Q: What does HSE06 give for MnCu2Zn (P4/mmm)?
A: The magnetic moment is 0.00 μB/atom.